Simulation summary

When LaScRhSi2 [I-4m2] is calculated with HSE12s+SOC, the theoretical E<sub>gap</sub> is 0.00 eV.
When Cd2P2O7 [C2/m] is calculated with GW (G0W0 from HSE06), the theoretical lowest direct band-gap energy E<sub>dir</sub> is 6.776 eV.
When Sc<sub>3</sub>Zn<sub>2</sub>Ga [P-3m1] (+0.8% (0001) biaxial strain) is calculated with HSEsol+SOC, the DOS within ~0.2 eV of E<sub>F</sub> is 0.505 states/eV per atom, the strain energy is 1.737 meV per atom and the average in-plane stress (tensile positive) is 1.740 GPa.
We ran mBEEF on Sc<sub>2</sub>N [R-3m] and found that its ΔH<sub>f</sub> is -1.35 eV atom⁻¹.